Calculated properties

| compound | space group | system | measured | method | remark | result |
|---|---|---|---|---|---|---|
| Te2O2SeS | Pm | - | - | SevenNet-l3i5+D3(BJ) (machine-learned potential) | doubtful: it relaxed to a cell whose proportions differ from the given one's by over 8%; without LO-TO splitting | highest Γ-point phonon frequency 579 cm^-1 |
| AgTeS₂ | Pmn2₁ | - | - | r2SCAN meta-GGA | - | first-shell Te bond distance (max.) 2.378 Å |
| CaCdPH | P63mc | -1% biaxial strain in the (0001) plane | - | DFT (PBEsol) | - | direction-averaged hole mass mh (harmonic mean) 0.519 m₀; E_strain 1.532 meV atom⁻¹; mean in-plane stress (negative in compression) -1.285 GPa |
| MnCaNa₂P₂O₈ | P3̄m1 | - | - | revTPSS | - | net spin moment 0.36 μ_B/atom |
| CuCo₃Hf₈ | C222 | - | - | r2SCAN meta-GGA | - | N(E) within ~0.4 eV of EF 0.995 states/eV per atom |
| In₂Zn₁₂ZrHf | I4/mmm | - | - | HSE06 hybrid DFT | - | cell volume per atom 17.2 A^3/atom |
| carbon disulphide (CS₂) | Cmce | - | - | r²SCAN+D3(BJ) | - | median photon energy hν for optical transitions 4.368 eV |
| C₈H₇BrO₂ | P1̄ | - | - | PET-OMat-S+D3(BJ) (machine-learned potential) | without LO-TO splitting | highest Γ-point phonon frequency 3156 cm^-1 |
| γ-manganese(II) sulfide | P6₃mc | at 1.5 GPa | MnS (wurtzite, P63mc) at ambient pressure: density = 3.248 g/cm³; MnS (γ, zincite type, P63mc) at ambient pressure: a = 3.976, c = 6.432 Å | DFT (PBEsol) | not the ground state | unit cell dimension a 3.893 Å; c lattice constant 6.277 Å; density ρ 3.507 g/cm³; nearest-neighbor distance averaged over all atoms 2.372 Å; shortest Mn nearest-neighbour distance 2.372 Å; first-shell Mn bond distance (max.) 2.380 Å |
| Al₃RhZn₂ | R3̄m | at 10 GPa | - | HSE06 hybrid DFT | - | elastic stiffness c33 312.5 GPa; elastic stiffness c44 79.23 GPa; ν_VRH 0.297; vL (polycrystal) 6.303 km s⁻¹; transverse sound velocity vt of the polycrystalline aggregate 3.386 km s⁻¹; Debye characteristic temperature from elastic data 462.3 K |
| Li₂MgSiTe₄ | I4̄2m | - | - | r2SCAN meta-GGA | - | me* 0.40 m₀ |
| Al₄Cu₃Ru | P4/mmm | - | - | DFT (PBEsol) | - | cell volume per atom 12.9 A^3/atom |
| Na4BaAs2 | R-3m | - | - | r2SCAN meta-GGA | - | me* 0.13 m₀ |
| Ag3CuSe2 | R32 | -1.5% biaxial strain in the (11-20) plane, other dimensions held | - | DFT-LDA | - | N(E) within ~0.2 eV of EF 0.046 states/eV per atom; E_strain 5.800 meV atom⁻¹; mean in-plane stress (negative in compression) -3.313 GPa |
| YGe | P6₃/mmc | started as NiAs type | - | SCAN | - | N(E) within ~0.2 eV of EF 0.802 states/eV per atom; mean Fermi velocity ⟨vF⟩ 4.406 10⁵ m/s |
| Ni₂PdLu₃ | P4/mmm | +2% biaxial strain in the (100) plane | - | r²SCAN+rVV10 | - | cell volume per atom 18.5 A^3/atom |
| B2 PdMn | - | - | - | WC | not the ground state | net spin moment 2.18 μ_B/atom |
| Fe₂BiScO₆ | R3 | spins alternating (0001) planes | - | r2SCAN meta-GGA | - | calculated bandgap 1.75 eV |
| SnFeCaSrO₆ | F4̄3m | - | - | DFT (PBEsol) | - | net spin moment 0.32 μ_B/atom |
| RhBaSO₆ | P312 | - | - | MACE-MPA-0 (machine-learned potential) | without LO-TO splitting | highest Γ-point phonon frequency 672 cm^-1 |
| Ga₃Ca₂Sr₂GeN₄ | Pm | - | - | HSE06 hybrid DFT | - | N(E) within ~0.4 eV of EF 0.142 states/eV per atom |
| GaNiLa₂O₆ | C2/m | spins alternating (001) planes | - | DFT (PBEsol) | - | net spin moment 0.00 μ_B/atom |
| MoVTa₄ | Amm2 | - | - | TM | - | N(E) within ~0.2 eV of EF 1.239 states/eV per atom |
| NiV | P4/mmm | - | - | DFT (PBEsol) | - | lowest zone-centre optic mode frequency (negative when imaginary) 207.2 cm^-1 |
| Lu₂PBi | P4/nmm | - | - | r2SCAN meta-GGA | - | cell volume per atom 28.5 A^3/atom |
| Ni₂CoSb₈ | P1̄ | - | - | MACE-MPA-0 (machine-learned potential) | - | lowest zone-centre optic mode frequency (negative when imaginary) 48.79 cm^-1 |
| InGa3Al2N6 | R3 | -3% biaxial strain in the (11-20) plane, other dimensions held | - | r2SCAN meta-GGA | - | calculated lowest direct band-gap energy E_dir 2.788 eV |
| Mn₄WNb | P3̄m1 | - | - | HSE06 hybrid DFT | - | calculated bandgap 0.00 eV |
| FeCuGa2 | P4/mmm | - | - | r2SCAN meta-GGA | doubtful: it relaxed to a cell whose proportions differ from the given one's by over 8% | net spin moment 0.60 μ_B/atom |
| Zn4Hg3Se3Te4 | R3m | +1% biaxial strain in the (0001) plane | - | Stillinger-Weber (force field) | - | E_strain 1.343 meV atom⁻¹; mean in-plane stress (negative in compression) 0.771 GPa |
| VRu2MoN4 | P-3m1 | - | - | DFT (PBEsol) | - | cell volume per atom 9.4 A^3/atom |
| SnMgS₂ | P4/nmm | - | - | r2SCAN meta-GGA | - | reflectivity R(λ = 589 nm) 37.58 %; index of refraction at 589 nm 3.905; index of refraction at 193 nm 2.146; absorption index k at 193 nm 1.793 |